We ran r2SCAN+rVV10 and r2SCAN on Cd4ZnTe5 [R3m] and found that its α_e is 0.295, its polaronic binding energy of a conduction electron is 6.3 meV, its polaron effective mass m*_p (electron) is 0.10 mₑ, its Frohlich coupling strength for holes is 0.648, its binding energy of the hole polaron is 14 meV and its polaron mass for holes is 0.52 mₑ.
When Cu3PSe2S2 [Pmn21] is calculated with r2SCAN + SOC (remark: The undoped crystal's own electrons and holes change the coefficient by 10 μV/K or more up to 10¹⁹ per cm³ at 900 K, and the second set's often at heavier doping and lower temperature too. Those values hang on the gap, and on giving electrons and holes the same relaxation time. r2SCAN usually makes a gap too narrow. HSE06 gives these bands a gap of 1.56 eV), the intrinsic σ/τ along the a axis at 600 K is 0.0042 ×10¹⁸ per Ω m s, the intrinsic σ/τ along the a axis at 900 K is 0.12 ×10¹⁸ per Ω m s, the ratio of b-axis electrical conductivity to relaxation time at 600 K without doping is 0.0010 ×10¹⁸ per Ω m s, the ratio of b-axis electrical conductivity to relaxation time at 900 K without doping is 0.025 ×10¹⁸ per Ω m s, the σ_c/τ (undoped, 600 K) is 0.0021 ×10¹⁸ per Ω m s and the σ_c/τ (undoped, 900 K) is 0.061 ×10¹⁸ per Ω m s.
When Na4SnSe4 [P-421c] is calculated with r2SCAN+rVV10 and r2SCAN, the Raman shift Δν̃ of the most intense peak is 196 cm⁻¹, the percent of the area under the Raman spectrum due to the strongest band is 43, the Raman efficiency dS/dΩ of the most intense line is 1200 ×10⁻⁹ per cm per sr, the Raman efficiency (total) is 2900 ×10⁻⁹ per cm per sr and the average high-frequency dielectric constant ε_∞ is 4.45.
When HfO₄Sn [#65] is calculated with HSE, the ε_∞ is 3.96, the index of refraction is 1.99, the birefringence is 0.120, the below-gap reflectance is 0.110 and the electronic contribution to the polarizability is 8.80 Å³ per formula unit.
We ran r²SCAN on RuPSe [P21/c] and found that its averaged LO-phonon energy E_LO is 44 meV.
When H₂MnO₈S₂ [#14] is calculated with r2SCAN+U and HSE06, the highest infrared-active longitudinal optical mode frequency is 3334 cm⁻¹.
Experiment gives Zn3O(SO4)2 (phase not stated) a formation enthalpy of -2320.4 kJ/mol (298 K). We ran r²SCAN on Zn3O(SO4)2 [P21/m] and found that its E_form is -1.57 eV atom⁻¹.
We ran r2SCAN + SOC on holes in Cu3AsO4 [P-43m] (remark: The undoped crystal's own electrons and holes change the coefficient by 10 μV/K or more up to 10²¹ per cm³ at 300 K, up to 10²¹ at 600 K and up to 10²¹ at 900 K, and the second set's often at heavier doping and lower temperature too. Those values, of which some even have their sign reversed, hang on the overlap, and on giving electrons and holes the same relaxation time. r2SCAN can close a real gap. HSE06 gives these bands a gap of 0.36 eV) and found that its maximum power factor per unit relaxation time (PF/τ) at room temperature is 0.90 ×10¹⁰ W/(m K² s) and its maximum power factor per unit relaxation time (PF/τ) at 600 K is 0.011 ×10¹⁰ W/(m K² s).
When In₂Te₄Zn [#82] (T = 600 K) is calculated with r2SCAN+rVV10, the median mean free path Λ of thermal energy carriers is 31 nm, the median group velocity v_g of the heat carriers is 1.6 km s⁻¹ and the median lifetime of heat-carrying phonons is 20 ps.
We ran HSE06 + SOC on electrons in layered LiO₂Rh and found that its maximum power factor per unit relaxation time (PF/τ) at room temperature is 28 ×10¹⁰ W/(m K² s), its maximum power factor per unit relaxation time (PF/τ) at 600 K is 66 ×10¹⁰ W/(m K² s) and its maximum power factor per unit relaxation time (PF/τ) at 900 K is 92 ×10¹⁰ W/(m K² s).
We ran r2SCAN+rVV10 on AgCd₂InS₄ [#8] and found that its silver phonon band centre is 69 cm⁻¹, its cadmium phonon band centre is 98 cm⁻¹, its indium phonon band centre is 120 cm⁻¹ and its sulfur phonon band centre is 249 cm⁻¹.
We ran r²SCAN on AsLiO₄Rb₂ [#36] (remark: signs depend on the cell's orientation) and found that its linear electrooptic coefficient r51 (ionic term) is -1.12 pm/V, its linear electrooptic coefficient r13 (ionic term) is -1.06 pm/V, its linear electrooptic coefficient r33 (ionic term) is 1.05 pm/V, its linear electrooptic coefficient r42 (ionic term) is 0.35 pm/V and its linear electrooptic coefficient r23 (ionic term) is 0.14 pm/V.